Calculated properties

crystal & symmetry & method & result \\
\hline
RbMnPaS3 & Cmcm, #63 & r²SCAN+rVV10 & electronic density of states N(E_F) with SO coupling 0.19 per eV per atom \\
Ta4GaAl & P4/mcc & DFT (r2SCAN) & C11 316 GPa; C12 155 GPa; C13 117 GPa; C33 361 GPa; C44 155 GPa; C66 126 GPa \\